DFT results

Q: What does HSE give for Cr at an interstitial site in Ge (charge +1, 5 unpaired electrons)?
A: The onsite force constant Φ_ii of the chromium atom along any direction is 4.4 eV/Å².